Simulation summary

Calculations on TiMo3N4 (space group P6_3mc) with r2SCAN meta-GGA yield a net spin moment of 0.00 Bohr magnetons per atom.
With r2SCAN meta-GGA, we obtain for Na2Pt3Pb5 (space group Cmc2_1) a net spin moment of 0.00 Bohr magnetons per atom.
Calculations on γ-TiCu with r2SCAN meta-GGA yield a net spin moment of 0.00 Bohr magnetons per atom.
Calculations on YMgIn3SnN6 (space group P2_1) with r2SCAN meta-GGA yield a net spin moment of 0.00 Bohr magnetons per atom.
With HSE06 hybrid DFT, we obtain for GaAl2As3 (space group Cmc2_1) a net spin moment of 0.00 Bohr magnetons per atom.
With r2SCAN meta-GGA, we obtain for Y2Au6Cd (space group I4/mmm) a net spin moment of 0.00 Bohr magnetons per atom.
Calculations on ThSeS (space group F-43m) with HSE06+D3 yield a net spin moment of 0.00 Bohr magnetons per atom.
Calculations on TiWO5 (space group P4/nmm) with HSE06 hybrid DFT yield a net spin moment of 0.00 Bohr magnetons per atom.
Calculations on Ti3Ta3N7 (space group R3) with DFT (PBEsol) yield a net spin moment of 0.00 Bohr magnetons per atom.
With r²SCAN+U, we obtain for BeAlTiO4 (space group Pnma) (remark: the magnetic order is undecided) a net spin moment of 0.14 Bohr magnetons per atom.
Calculations on Li2CdSi (space group P6_3/mmc) with r²SCAN+rVV10 yield a net spin moment of 0.00 Bohr magnetons per atom.
With r²SCAN+rVV10, we obtain for Mg2ScS3 (space group P6_3/mmc) a net spin moment of 0.00 Bohr magnetons per atom.
With r²SCAN+rVV10, we obtain for CuHgZnAlS4 (space group I-4) a net spin moment of 0.00 Bohr magnetons per atom.
Calculations on Nb3ON3 (space group I-43m) with r2SCAN meta-GGA yield a net spin moment of 0.00 Bohr magnetons per atom.
Calculations on TlSb (space group Pm-3m) with r²SCAN+rVV10 yield a net spin moment of 0.00 Bohr magnetons per atom.
Calculations on ZrTa3NbN6 (space group P6_322) with r2SCAN meta-GGA yield a net spin moment of 0.00 Bohr magnetons per atom.